When a surface Ru atom (bonded to 9 Ru, and to Cl of the adsorbate; level with the adsorbate-free surface's top heavy atom; one of 6 alike) beside reacted InCl3 (split into ClIn (on Ru) and 2 × Cl (on Ru)) on bare Ru(0001) slab (adsorbed at a surface density of 0.99 × 10¹⁴ per cm²) is calculated with RPBE ΔSCF on r2SCAN+rVV10 geometries (remark: its lab check passed, but had no case like this; other products may be lower), the core-level Ru 3d5/2 binding energy (from the Fermi level, calibrated to one measured line) is 279.74 eV and the core-level Ru 3d5/2 binding-energy shift (relative to the substrate's own line) is -0.25 eV.
We ran ωB97M-V//ωB97X-D3(BJ) on the appearance of H⁺ from gaseous HNSi under electron impact (co-products: SiN + 2 e⁻) (parent molecule: iminosilylene) (remark: not checked against measurements) and found that its thermochemical threshold energy at 0 K is 18.93 eV.
We ran r2SCAN ΔSCF on r2SCAN+rVV10 geometries on a C atom (in C3H9Si; bonded to 3 H and Si; one of 3 alike) of the adsorbed product of the step O-H* + SiMe3(NMe2) → O-SiMe3* + HNMe2 on hydroxylated (001) surface of monoclinic HfO<sub>2</sub> with 7.6 bridging OH groups per nm² (adsorbed at a surface density of 0.95 × 10¹⁴ per cm²) (remark: not checked against measurements; the product may have lower forms) and found that its core-level C 1s binding-energy shift (relative to C bonded to 3 H and Si in gaseous SiMe3(NMe2)) is -0.72 eV, its initial-state part of the C 1s shift (relative to C bonded to 3 H and Si in gaseous SiMe3(NMe2)) is 0.25 eV and its final-state (screening) part of the C 1s shift (relative to C bonded to 3 H and Si in gaseous SiMe3(NMe2)) is -0.97 eV.
We ran DD-PBE0 on interstitial H in amorphous In-Ga-Zn oxide (In:Ga:Zn = 2:2:1) (168-atom sample no. 3, Fermi level at the conduction band minimum, against ½H2) (remark: a learned potential made the glass; not checked against measurements) and found that its formation energy at the most stable site (charge +1) is -0.59 eV and its formation energy at the most stable site (charge -1, counting only the hydride at -1) is 0.42 eV.
We ran B2GP-PLYP-D3(BJ)//ωB97X-D3(BJ) on the gas-phase dissociative electron attachment e⁻ + NiHF → NiF⁻ + H (remark: not checked against measurements; a ground state's spin is unsure) and found that its thermochemical threshold energy at 0 K is 1.39 eV.
We ran rev-vdW-DF2 on adsorbed Rh(CH<sub>3</sub>C(O)CHC(CH<sub>2</sub>)O)(C<sub>2</sub>H<sub>4</sub>)<sub>2</sub> on the (111) surface of rhodium and found that its net Bader charge on the adsorbate is -0.37 e, its work function change on adsorption (one adsorbate per 1.57 nm²) is -0.91 eV and its highest harmonic wavenumber of the adsorbate is 3115 cm-1.
When a Ge vacancy near the heterointerface of Si<sub>0.5</sub>Ge<sub>0.5</sub> coherently grown on Si(001) (depth in Si<sub>0.5</sub>Ge<sub>0.5</sub> = 7.8 Å relative to interface 1, first-shell neighbours 2×Ge, 2×Si) is calculated with hybrid DFT (HSE06) (remark: one site in one model), the net spin moment (charge state -1) is 1 μB, the shortest distance across the vacancy, Si-Si (charge state -1) is 2.81 Å and the largest Hirshfeld spin of one atom, on Ge (charge state -1) is 0.18 μB.
We ran PBE0-D3(BJ) on r2SCAN+rVV10 geometries on one He atom in amorphous SiO<sub>2</sub> network averaging 1/6 OH group per Si atom (model stoichiometry Si<sub>36</sub>O<sub>75</sub>H<sub>6</sub>) (bottleneck geometry for a single cell: centre to nearest atom of the empty glass 2.49 Å, shortest guest–glass separation He···O 2.55 Å) (remark: not checked against measurements; the glass is a bond-switching model) and found that its barrier to permeation (highest point of the easiest path through the glass, relative to the free gas) is 0.05 eV and its barrier to diffusion (highest point of the easiest path through the glass, relative to the lowest site) is 0.11 eV.
When an H atom (neighbours Zn at 1.68 Å (which has 3 O), Zn at 1.75 Å (3 O); nearest O at 2.79 and 2.90 Å) at an O vacancy holding one H (charge +1; as H on metal; the missing O was bonded to 2 Ga and 2 Zn; nearest metals Zn at 1.6 Å, Zn at 1.9 Å, Ga at 3.1 Å, Zn at 3.1 Å and Ga at 3.2 Å) in a-Ga-Zn-O (cation ratio Ga:Zn = 1:1) is calculated with LAK on r2SCAN geometries (remark: such values missed their lab check, which had only other elements; a learned potential made the glass; includes a lasting rearrangement of the glass), the quadrupole coupling C_Q of ²H is 0.055 MHz and the field-gradient asymmetry η is 0.48.
We ran r2SCAN+rVV10//rev-vdW-DF2 on scission of surface-bound Ti(NH)F<sub>3</sub> into surface-bound TiF<sub>3</sub> and NH on the N/Ti termination of TiN(100) (remark: this method puts whole depositions too far uphill) and found that its reaction energy (each species adsorbed separately) is 2.24 eV.
We ran ωB97M-V//r2SCAN+rVV10 on acetic acid adsorbed on hydroxylated hexagonal La2O3(0001), with 10.0 OH per nm² (coverage 0.83 per nm², reacted: split into C2H3O2 (on La) and H (on O), 1 O-H bond opened) (remark: not checked against measurements; one of several forms of this termination; the surface is metastable, as it has a lower form; other products may be lower) and found that its reactive adsorption energy from the gas (negative if exothermic) is -1.90 eV.
We ran B3LYP-D4/C-PCM on the sixth transition state in the aqueous cleavage of the Si-O bond of Si(NH2)2(OH)-OSiH3 (a cluster model of silicon oxynitride) by water (helped by H3PO4) (3 further explicit waters, etchant at 1 mol/L, associative path; at this point: Si-O forms) and found that its Si-O distance (bond to the leaving group) is 1.661 Å, its magnitude of the imaginary frequency is 88 cm-1, its Si-O distance (forming bond) is 2.706 Å and its angle between the forming bond and the bond to the leaving group is 164 degrees.
When decomposition of surface-bound Co(PF<sub>3</sub>) to Co* and PF<sub>3</sub>* on Si-terminated CoSi<sub>2</sub> (111) is calculated with harmonic transition-state theory on RPBE//rev-vdW-DF2 (remark: the barrier may be too low, as DFT didn't follow the whole path), the log10 of the forward rate constant in s⁻¹ (200 °C) is -5.2, the log10 of the forward rate constant in s⁻¹ (300 °C) is -2.0, the log10 of the forward rate constant in s⁻¹ (400 °C) is 0.3 and the log10 of the backward rate constant in s⁻¹ (300 °C, per site at unit coverages) is 4.2.
We ran r2SCAN with semicore states on an O atom (bonded to 1 In, 1 Ga and 1 Zn at 1.85 to 2.21 Å) in amorphous In-Ga-Zn oxide (In:Ga:Zn = 2:1:3) (defect-free, quenched sample 1) (remark: such values missed their lab check; a learned potential made the glass) and found that its quadrupole coupling C_Q of ¹⁷O is 4.43 MHz.
When P42/nmc Hf<sub>0.5</sub>Zr<sub>0.5</sub>O<sub>2</sub> containing 12.5 cation% Al, 6.25 cation% Ce and compensating vacancies on 3.12% of O sites (zero pressure, one Hf<sub>13</sub>Zr<sub>13</sub>Al<sub>4</sub>Ce<sub>2</sub>O<sub>62</sub> SQS) is calculated with DFT (r2SCAN) (remark: not checked against measurements; the tetragonal cell is distorted, and is tetragonal only on average), the calculated band gap (counting any defect levels) is 2.32 eV.
When boron interstitial migration in cubic Sc<sub>2</sub>O<sub>3</sub> (path: the lowest for long-range travel, charge +3) is calculated with hybrid DFT (HSE06) (remark: a rival form or path lies close; not checked against measurements), the lowest principal value of the saddle's elastic dipole less the ground state's orientation average (positive if it expands the crystal) is -11.0 eV, the middle principal value of the saddle's elastic dipole less the ground state's orientation average (positive if it expands the crystal) is 1.6 eV and the highest principal value of the saddle's elastic dipole less the ground state's orientation average (positive if it expands the crystal) is 2.6 eV.
We ran LAK on O on N's site in a stack of amorphous SiO2 between TaN(001) electrodes with 4.0 more O per nm² (3.5 Å inside the electrode from interface 2, at a site bonded to 6 Ta, 8.0×10¹³ per cm²) (remark: one site in one model; the defect moves or rebonds away from this site) and found that its Bader charge of the O atom is -1.33 e.
We ran HSE06 on r2SCAN geometries on an In atom (bonded to 5 O at 2.04 to 2.32 Å) in a-In-Zn-O (cation ratio In:Zn = 1:1) (pristine, quenched model 1) (remark: such values missed their lab check, which had only other elements; a learned potential made the glass) and found that its quadrupole coupling C_Q of ¹¹⁵In is -223 MHz.
We ran HSE06-D3(BJ)//r2SCAN+rVV10 on the reaction N-H* + Hf(NMe2)4 → N-Hf(NMe2)3* + HNMe2 (Hf(NMe2)4 = tetrakis(dimethylamido)hafnium) on a-Si<sub>3</sub>N<sub>4</sub> slab terminated by NH<sub>2</sub> (4.3 nm⁻²) and NH (4.3 nm⁻²) (cell footprint 1.16 nm²) (remark: r2SCAN+rVV10 missed its lab check on barriers; crowded by its periodic images; its edge-sharing tetrahedra may be unusually reactive; one patch of a glass that a learned potential made; the slab has a lower form) and found that its transition-state energy (relative to the separated reactants) is -0.93 eV.
When the reaction Ru(tmm)(CO)3 → Ru(tmm)(CO)2* + CO* (Ru(tmm)(CO)3 = tricarbonyl(trimethylenemethane)ruthenium) at a full inhibitor layer of acetylacetone (enol) (bound by Hacac → C5H7O2* + ½ H2; 3.3 per nm²) on Mo(110) (clean surface) (in-plane cell area 1.54 nm², pressure of the gas 10 Pa) is calculated with transition-state theory on optB88-vdW//r2SCAN+rVV10 (remark: not checked against measurements; a higher saddle may lie on the way; an unconfirmed saddle; with estimated vibrations), the log10 of the net rate per site in s⁻¹, ignoring competing reactions (150 °C) is -29.2, the log10 of the net rate per site in s⁻¹, ignoring competing reactions (250 °C) is -24.1 and the log10 of the net rate per site in s⁻¹, ignoring competing reactions (350 °C) is -20.7.
We ran r2SCAN+rVV10 on near-interface V_O, amorphous HfO<sub>2</sub> on 1L MoS<sub>2</sub> (1.1 Å into the amorphous HfO2 from interface 1, total charge +1, reaction: H in the O vacancy → the vacancy + H on a nearby anion) (remark: one path at one site in one model; may include a change elsewhere in the stack; not checked against measurements) and found that its forward barrier is 0.94 eV.
We ran HSE06-D3(BJ)//r2SCAN+rVV10 on the reaction TiCl4 → TiCl3* + Cl* on amorphous TiO2 with 4.1 OH per nm² (1.46 nm² cell) (remark: r2SCAN+rVV10 missed its lab check on barriers; one patch of a glass that a learned potential made; the adsorbed molecule has a nearly broken bond) and found that its activation barrier (from the adsorbed state) is 0.70 eV.
When the reaction GeH4(g) → GeH3* + H* (dissociative adsorption) at two neighbouring atoms of a step's edge (bare Si and bare Si) on otherwise H-terminated 4H-SiC(000-1) with bilayer steps (cell cross-section 2.62 nm² parallel to the surface) is calculated with r2SCAN+rVV10 (remark: its electronic state is in doubt), the Ge-Si distance at the transition state (a bond that the reaction forms) is 3.27 Å, the H-Si distance at the transition state (a bond that the reaction forms) is 2.26 Å, the Ge-H distance at the transition state (a bond that the reaction breaks) is 1.59 Å and the lower bound on the transition state's imaginary frequency is 106 cm-1.
When the nitrogen-on-oxygen substitutional defect in amorphous indium-gallium-zinc oxide (In:Ga:Zn molar ratio of 1:2:1) (on a threefold-coordinated O site with Ga neighbors at 1.82, 1.85 and 2.09 Å in the pristine host) is calculated with HISS (remark: a learned potential made the glass; not checked against measurements, and a related check on crystals missed; a single hole may be bound too weakly; one site in one model; includes a lasting rearrangement of the glass), the transition level below conduction band (+1/0) is 0.72 eV, the transition level below conduction band (0/-1) is 1.15 eV, the transition level above valence band (+1/0) is 2.78 eV and the transition level above valence band (0/-1) is 2.34 eV.
When a Zn atom (bonded to 5 O; 3.78 Å from the defect) at interstitial H (charge +1; as a hydroxyl; nearest metals In at 2.4 Å, Zn at 2.5 Å, In at 2.6 Å, Zn at 2.9 Å and In at 3.2 Å) in amorphous In-Zn oxide (In:Zn = 5:1) is calculated with DFT (r2SCAN) (remark: not checked against measurements; a learned potential made the glass; without the cell's charged background, about 0.2 eV higher per unit of positive charge; with the core hole its sign may differ), the initial-state Zn 1s binding-energy shift (relative to its element's mean in the defect-free film) is -0.04 eV and the initial-state Zn 1s binding-energy shift (relative to the same atom without the defect) is 0.03 eV.
We ran unimolecular rate theory on CCSD(T)//PBE0-D3(BJ) on gaseous TaH3Cp2 (partial pressure 10 Pa in 100 Pa of N<sub>2</sub>) (remark: the same calculation in ωB97M-V missed its lab check on main-group rates; the fastest channel needs a change of spin, so may be far slower) and found that its log10 of an upper bound on the total one-step unimolecular decomposition rate in s⁻¹ (100 °C) is -0.4, its log10 of an upper bound on the total one-step unimolecular decomposition rate in s⁻¹ (200 °C) is 3.4, its log10 of an upper bound on the total one-step unimolecular decomposition rate in s⁻¹ (300 °C) is 5.6, its log10 of an upper bound on the total one-step unimolecular decomposition rate in s⁻¹ (400 °C) is 6.4 and its temperature at which an upper bound on the total one-step unimolecular decomposition rate reaches 0.01 s⁻¹ is 70 °C.
When the gas-phase dissociative ionization e⁻ + ZnEt(NiPr2) → Zn(NiPr2) + C2H5⁺ + 2 e⁻ is calculated with PBE0-D3(BJ)//ωB97X-D3(BJ) (remark: not checked against measurements), the thermochemical threshold energy at 0 K is 11.07 eV.
We ran r2SCAN with half a core hole on an O atom (neighbours Ga at 1.87 Å (which has 4 O), Ga at 1.92 Å (3 O), In at 2.09 Å (5 O); 2.3 Å from the defect) at an O vacancy (charge 0; the missing O was bonded to 1 In, 1 Ga and 1 Zn; nearest metals Ga at 1.4 Å, Zn at 1.6 Å, In at 2.4 Å, Ga at 3.1 Å and In at 3.4 Å) in non-crystalline In–Ga–Zn oxide with [In]:[Ga]:[Zn] = 1:3:2 (remark: such values missed their lab check; a learned potential made the glass) and found that its shift of the onset of the O K-edge absorption (relative to the same atom without the defect) is -1.05 eV and its shift of the centroid of the O K-edge absorption (relative to the same atom without the defect) is -0.50 eV.
We ran DFT-PBEsol on a single Cu adatom on monolayer MoS2 under 1.5% of biaxial tension (remark: the same calculation in r2SCAN+rVV10 missed its lab check on metal adatoms) and found that its adsorption energy from the free atom (negative if bound) is -1.847 eV.
We ran RPBE on substitutional Si on the Sc site at the Al<sub>3</sub>Sc(111)/Ti(0001) coincidence interface (interfacial solute density of one atom per 0.87 nm², 1:4 surface cells in coincidence at 0°, titanium layer strained by -1.6% and -1.6%) (remark: not checked against measurements; an idealized interface, with no sites tried inside the Ti) and found that its segregation energy from a substitutional site in bulk Al3Sc (negative if bound) (most stable site) is -1.71 eV.
We ran transition-state theory on optB88-vdW//r2SCAN+rVV10 on the reaction [C2H3O2]* + Mo(PhEt)2 → [C2H3O2]Mo(PhEt)* + PhEt (Mo(PhEt)2 = bis(ethylbenzene)molybdenum) at a full inhibitor layer of acetic acid (bound by AcOH + OH* → C2H3O2* + H2O; 5.4 per nm²), less one molecule per cell, on a-Al<sub>2</sub>O<sub>3</sub> (7.2 OH/nm²) (in-plane cell area 1.11 nm², pressure of the gas 10 Pa) (remark: not checked against measurements; a higher saddle may lie on the way; an unconfirmed saddle; one patch of a glass that a learned potential made; the reference layer relaxed to a lower form; the slab has a lower form; with estimated vibrations) and found that its Arrhenius activation energy of the reaction from the adsorbed state (250 °C) is 1.43 eV, its log10 of the rate constant of the reaction from the adsorbed state in s⁻¹ (250 °C) is -0.6 and its log10 of the reaction probability per collision (250 °C) is -11.4.
When a Ga atom (bonded to 5 O; 3.87 Å from the defect) at an O vacancy holding one H (charge -1; as H on metal; the missing O was bonded to 2 Ga and 2 Zn; nearest metals Ga at 1.1 Å, Ga at 1.7 Å, Zn at 2.5 Å, Ga at 3.2 Å and Zn at 3.4 Å) in amorphous Ga-Zn oxide (Ga:Zn = 2:1) is calculated with HSE06 on r2SCAN geometries (remark: such values missed their lab check; a learned potential made the glass; metals trap two of the electrons, and in HSE06 such forms are almost never as stable as charge +1; includes a lasting rearrangement of the glass; the sign means little, as η is near 1), the quadrupole coupling C_Q of ⁷¹Ga is 4.9 MHz.